Simulation summary

Q: What does HSE give for Ag3BiTe3 [R-3]?
A: The calculated band gap is 1.3 eV.

Task: estimate the r²SCAN result for Zr₆PdZn [I4/mmm, tetragonal].
Answer: K0 109 GPa

Task: estimate the r²SCAN result for CaAl₂O₄ [P6₃, hexagonal].
Answer: formation energy per atom -3.3 eV/atom
Measurements on CaAl2O4 (P21/c) find a formation enthalpy of -2326.3 kJ/mol (298.15 K).

Task: estimate the r²SCAN+U+rVV10 result for KGdCuO₃ [C2/m, monoclinic].
Answer: atomic volume 14 A^3/atom

Q: What does r²SCAN give for a (10-11)-oriented surface of TmMn₆Sn₆ [P6/mmm, hexagonal]?
A: The surface formation energy is 0.9 J m-2.

Q: What does r²SCAN+U give for Cu₂CoO₄ [Fd-3m, cubic]?
A: The K0 is 185 GPa.

Task: estimate the r²SCAN result for YSb₃Te₆ [P2₁/m, monoclinic].
Answer: K0 22 GPa

Task: estimate the r²SCAN result for ordered Sn₀.₁₂₅Ge₀.₈₇₅ [P-43m, cubic].
Answer: atomic volume 24 A^3/atom

Task: estimate the r²SCAN+rVV10 result for chalcopyrite MgSiP₂ [I-42d, tetragonal].
Answer: shear modulus G 37 GPa and Young's modulus 96 GPa

Q: What does r²SCAN give for Sr2Zn3Si [Imm2]?
A: The shear modulus G is 24 GPa and the Young's modulus is 61 GPa.

Task: estimate the r²SCAN+rVV10 result for LiAlSeS [Pmm2, orthorhombic].
Answer: crystallographic density Dx 2.88 g/cm³, decomposition energy ΔEd (compound minus competing phases) 30 meV atom⁻¹ and cohesive energy of the solid 4.11 eV/atom

Task: estimate the r²SCAN result for V2GeN [P63/mmc].
Answer: pressure coefficient dν/dP of the highest optical mode at Γ 3.94 cm⁻¹ per GPa, Gruneisen parameter of the highest-frequency Gamma-point phonon 1.04, pressure coefficient of the highest-frequency Raman mode 3.10 cm⁻¹ per GPa, minimum Grüneisen parameter of zone-center modes above 50 cm⁻¹ 0.92, bulk modulus under hydrostatic pressure 167 GPa and highest Γ-point phonon frequency without LO–TO splitting 630 cm-1

Task: estimate the derived from r²SCAN and from the RPA on the volume (on r²SCAN's orbitals) result for Cu2MgGeTe4 [I-42m].
Answer: decrease in size with the random phase approximation 0.2 %

Task: estimate the r²SCAN result for Sr₂LuRuO₆ double perovskite.
Answer: formation energy per atom -2.7 eV/atom

Task: estimate the r²SCAN result for Ti₄GeSb₂ [I4/mcm, tetragonal] (remark: the magnetic order is undecided).
Answer: net magnetic moment μ 0.0 μB per atom

Q: What does the RPA on formation and cohesion (on r²SCAN's orbitals) give for rock salt YTe [Fm-3m, cubic]?
A: The formation energy in the random phase approximation is -1.52 eV/atom and the E_coh (RPA) is 4.76 eV/atom.

Q: What does r²SCAN+U give for BaMgFe4O7 [Cc]?
A: The shear modulus G is 37 GPa and the Young's modulus is 101 GPa.

Task: estimate the r²SCAN result for NaGaH₃ [P2₁/c, monoclinic].
Answer: atomic volume 14 A^3/atom

Q: What does r²SCAN give for SrTiN₂ [P4/nmm, tetragonal]?
A: The atomic volume is 14 A^3/atom.

Task: estimate the r²SCAN+rVV10 result for TlSeS [C2, monoclinic].
Answer: crystallographic density Dx 6.15 g/cm³, decomposition energy ΔEd (compound minus competing phases) 59 meV atom⁻¹ and cohesive energy of the solid 2.88 eV/atom

Task: estimate the r²SCAN result for Cs2AgAlF6 [Fm-3m].
Answer: calculated direct band gap 4.18 eV

Q: What does r²SCAN give for NaBa2Al2H11 [I4/mmm]?
A: The shear modulus G is 12 GPa and the Young's modulus is 31 GPa.

Task: estimate the r²SCAN result for Ti₁₀GeSb₆ [P-31m, trigonal].
Answer: K0 123 GPa

Task: estimate the r²SCAN result for Mn₂Fe₅ [P-1, triclinic].
Answer: net magnetic moment μ 1.8 μB per atom

Task: estimate the AFQMC on cohesion (with the RPA's size correction) result for MgGeTeO₆ [P-31c, trigonal].
Answer: cohesive energy from auxiliary-field quantum Monte Carlo 4.538 eV/atom and correlation fraction of the cohesive energy (E_coh^corr/E_coh) 49 %

Task: estimate the r²SCAN result for B1 KCl.
Answer: net magnetic moment μ 0.0 μB per atom

Task: estimate the r²SCAN+U result for Sr₄Fe₆O₁₃ [Iba2, orthorhombic].
Answer: maximum local magnetic moment 3.80 μB, magnetisation μ0M 0.00 T and energy of the lowest non-ferromagnetic order relative to the ferromagnetic state -213 meV per magnetic atom

Task: estimate the HSE06+D3 result for Zn2SeS [P-4m2].
Answer: formation energy per atom -0.9 eV/atom

Q: What does r²SCANh give for Ti15VO24 [P1]?
A: The maximum local magnetic moment is 1.99 μB and the magnetisation μ0M is 0.03 T.

Task: estimate the r²SCAN result for a (331)-oriented surface of ZrWTc₂ [Fm-3m, cubic].
Answer: surface formation energy 3.0 J m-2

Task: estimate the r²SCAN+rVV10 result for CdBe2Se3 [Cc].
Answer: net magnetic moment μ 0.0 μB per atom

Task: estimate the r²SCAN+rVV10 result for Ba₃AsP₂ [P-62m, hexagonal].
Answer: net magnetic moment μ 0.0 μB per atom